Computed values

AgIn (P3m1), +2.4% biaxial strain in the (0001) plane / r2SCAN / strain normal to the (0001) plane: -2.144 %
WMoN2 (P63/mmc, No. 194), -0.8% equibiaxial strain in (0001) / PBEsol / strain normal to the (0001) plane: 0.458 %
TaNbC2 (R-3m, No. 166), +2.4% equibiaxial strain in (0001) / PBE / strain normal to the (0001) plane: -1.678 %
W2Sn2S5Te3 (P3m1), +0.5% biaxial strain in the (0001) plane / r2SCAN+D3(BJ) / strain normal to the (0001) plane: -0.213 %
TiSnS4 (P-3m1, No. 164), -1.2% equibiaxial strain in (0001) / PBE+D3(BJ) / strain normal to the (0001) plane: 0.746 %
Al2PAs (R-3m, No. 166), +2% equibiaxial strain in (0001) / PBE / strain normal to the (0001) plane: -1.888 %
Hf3Al3C5 (P63/mmc, No. 194), +2% equibiaxial strain in (0001) / r2SCAN / strain normal to the (0001) plane: -0.943 %
HgZn3S2Te2 (P3m1, No. 156), -1% equibiaxial strain in (0001) / PBEsol / strain normal to the (0001) plane: 0.663 %
Hg2Zn5S6Te (R3m, No. 160), -1% equibiaxial strain in (0001) / PBEsol / strain normal to the (0001) plane: 0.797 %
MgGeN2 (magnesium germanium nitride) (P3m1, No. 156), -2% equibiaxial strain in (0001) / PBEsol / strain normal to the (0001) plane: 0.953 %
2H-tungsten diselenide (P63/mmc, No. 194), -1.2% equibiaxial strain in (0001) / PBE+D3(BJ) / strain normal to the (0001) plane: 0.471 %
LiZr4N4Cl4 (R-3m, No. 166), -1.5% equibiaxial strain in (0001) / PBE+D3(BJ) / strain normal to the (0001) plane: 1.047 %
beta-germanium(IV) nitride (P63/m, No. 176), +0.75% equibiaxial strain in (0001) / PBEsol / strain normal to the (0001) plane: -0.333 %
PbSiC2 (P3m1, No. 156), -3% equibiaxial strain in (0001) / PBE / strain normal to the (0001) plane: 0.862 %
2H-MoTe2 (P63/mmc), -2% biaxial strain in the (0001) plane / rev-vdW-DF2 / strain normal to the (0001) plane: 1.068 %
In2Ga2SSe3 (P3m1, No. 156), +2% equibiaxial strain in (0001) / PBE+D3(BJ) / strain normal to the (0001) plane: -1.467 %
C14 TiMn2, -2.4% equibiaxial strain in (0001) / PBE / strain normal to the (0001) plane: 2.267 %
Bi6TeSe5 (P3m1, No. 156), +2% equibiaxial strain in (0001) / PBE+D3(BJ) / strain normal to the (0001) plane: -2.352 %
HfSnS4 (P3m1, No. 156), -2% equibiaxial strain in (0001) / PBE+D3(BJ) / strain normal to the (0001) plane: 1.048 %
MoCrC2 (P63/mmc, No. 194), +1% equibiaxial strain in (0001) / PBEsol / strain normal to the (0001) plane: -0.490 %
Fe2S3O12 (R-3), +2% biaxial strain in the (0001) plane / PBEsol / strain normal to the (0001) plane: -1.857 %
BAs (P63/mmc), -1.5% biaxial strain in the (0001) plane / rev-vdW-DF2 / strain normal to the (0001) plane: -0.020 %
InGaAl2P4 (R3m, No. 160), -1% equibiaxial strain in (0001) / PBEsol / strain normal to the (0001) plane: 0.562 %
Mo4SSeTe6 (P3m1, No. 156), -1.6% equibiaxial strain in (0001) / r2SCAN+rVV10 / strain normal to the (0001) plane: 0.819 %
Ge4S7Se (P3m1, No. 156), +2% equibiaxial strain in (0001) / PBE+D3(BJ) / strain normal to the (0001) plane: -2.098 %
LaPt3B (P6/mmm, No. 191), +0.8% equibiaxial strain in (0001) / r2SCAN / strain normal to the (0001) plane: -1.265 %
C14 ZrOs2, +2.4% equibiaxial strain in (0001) / r2SCAN / strain normal to the (0001) plane: -2.418 %
Zr2Fe3Ge (P63/mmc, No. 194), -1.2% equibiaxial strain in (0001) / LDA / strain normal to the (0001) plane: 1.036 %
W4Se7Te (P3m1, No. 156), +1.5% equibiaxial strain in (0001) / PBE+D3(BJ) / strain normal to the (0001) plane: -0.573 %
BiVSe4 (P-6m2, No. 187), +1% equibiaxial strain in (0001) / PBE+D3(BJ) / strain normal to the (0001) plane: -0.864 %
GeSb2S2Te2 (R3m), +1% biaxial strain in the (0001) plane / rVV10 / strain normal to the (0001) plane: -1.086 %
MgZn3O4 (P3m1, No. 156), -3.6% equibiaxial strain in (0001) / PBEsol / strain normal to the (0001) plane: 3.555 %